Calculated properties

We ran r2SCAN+rVV10 on C10H20MoN2O2 (space group #2) and found that its number of 2p electrons per nitrogen atom in filled states is 3.5, its nitrogen 2p band centre (filled states only, valence band top at zero) is -4.75 eV, its number of 1s electrons per hydrogen atom in filled states is 0.6, its hydrogen 1s band centre (filled states only, valence band top at zero) is -6.41 eV, its number of 4d electrons per molybdenum atom in filled states is 4.6 and its molybdenum 4d band centre (filled states only, valence band top at zero) is -2.25 eV. We ran r2SCAN+rVV10 on CsP2S3Se4Y (space group #5) and found that its number of 5p electrons per cesium atom in filled states is 6.0, its cesium 5p band centre (filled states only, valence band top at zero) is -7.57 eV, its number of 4d electrons per yttrium atom in filled states is 1.7, its number of 3p electrons per phosphorus atom in filled states is 2.9, its number of 4p electrons per selenium atom in filled states is 4.5 and its selenium 4p band centre (filled states only, valence band top at zero) is -1.80 eV. We ran r2SCAN+rVV10 on C36H34N4O4 (space group #2) and found that its number of 2p electrons per nitrogen atom in filled states is 3.6 and its nitrogen 2p band centre (filled states only, valence band top at zero) is -6.28 eV. We ran r2SCAN on Mg2Pd3Zr2 (space group #160) and found that its number of 4d electrons per zirconium atom in filled states is 3.1, its occupied Zr 4d band center relative to the Fermi level is -2.29 eV, its number of 4d electrons per palladium atom in filled states is 9.3 and its occupied Pd 4d band center relative to the Fermi level is -3.92 eV.